- dimerized Ge(100)-(2×1) with one SH at the same end of every dimer in the row and one H at the opposite end, etch step (*Ge)2(*GeH)Ge(SH) + HBr(g) → (*Ge)2(*GeH)GeBr + H2S(g) (HBr replacing SH), at the Ge that starts bonded to S at 2.27, Ge at 2.45, Ge at 2.46 and Ge at 2.51 Å, whose 2.27 Å bond breaks, 1.28 nm² cell: r2SCAN+rVV10 length of the new germanium–bromine bond in the reaction product 2.37 Å